Computed values

formula, space group, system, functional, remark, result, measured
Cu6Pb, R-3m, -, WC, -, average volume per atom 14 Å^3/atom, -
Na2YBiTe4, P2/m, -, MACE-MPA-0 (machine-learned potential), -, bulk modulus 25 GPa, -
GaAlB2As4, P1, -, DFT (PBEsol), -, hole effective mass (harmonic mean over directions) 0.193 m0; relative energy vs. Amm2 ordering 19.53 meV per atom, -
MnPdSeS3, Cm, +0.8% uniaxial strain parallel to [010], HSE06 hybrid DFT, -, maximum atom-resolved spin moment 3.564 μ_B, -
NiAgAu2In2, P3m1, -, PET-OMat-S (machine-learned potential), -, heat of formation -0.1 eV per atom, -
Ba4Se3, R-3m, -, PET-OMat-S (machine-learned potential), -, lowest ω_opt(Γ) (< 0 if imaginary) 31.63 cm^-1, -
Au7Ni2In2, Immm, -, optB88-vdW, -, density of states N(E) averaged over approximately EF ± 0.4 eV 0.488 states/eV per atom, -
Ti2Co4CuNi, P4/mmm, at a pressure of 10 GPa, DFT (PBEsol), -, a-axis length 3.564 Å; unit cell dimension c 13.59 Å; ρ 8.730 g/cm³; mean NN distance 2.455 Å; average of the 12 shortest interatomic distances from the Ni site 2.482 Å, -
CsCrSO6, P312, spins up-up-down, GAM, -, maximum atom-resolved spin moment 1.413 μ_B; relative energy (ferromagnetic start = 0) 6.955 meV per Cr atom, -
Pt3AgIn2, P4/mmm, -, r2SCAN meta-GGA, -, density of states N(E) averaged over approximately EF ± 0.2 eV 0.385 states/eV per atom, -
NiPd3, Cmmm, -, MS0, doubtful: the cell isn't fully relaxed, density of states N(E) averaged over approximately EF ± 0.2 eV 1.067 states/eV per atom; Fermi velocity averaged over the Fermi surface 3.180 10⁵ m/s; degree of spin polarisation around EF -63.14 %; maximum atom-resolved spin moment 1.171 μ_B, -
MgPt2, Fd-3m, on the lattice of MgNi2, LAK, -, density of states N(E) averaged over approximately EF ± 0.2 eV 0.528 states/eV per atom, -
Cu3Te2, Cmcm, -, r2SCAN meta-GGA, -, ρ 7.858 g/cm³; mean NN distance 2.643 Å; a-axis length 3.960 Å; b lattice parameter 13.04 Å; unit cell dimension c 7.297 Å; average first-shell bond length around the Cu site 2.842 Å, -
B2 MnPd, Pm-3m, "-3% biaxial strain in (111), no Poisson relaxation", WC, not the ground state, computed bandgap energy 0.0 eV, "unstrained MnPd (P4/mmm): band gap 0 eV (metallic, no gap)"
Nb10FeCo, I4/mmm, -, SevenNet-0 (machine-learned potential), -, heat of formation 0.0 eV per atom, -
S, Pnnm, -, evGW0@r²SCAN, -, computed bandgap energy 3.8 eV, "S (native sulfur, Fddd): band gap 2.6 eV (approximate)"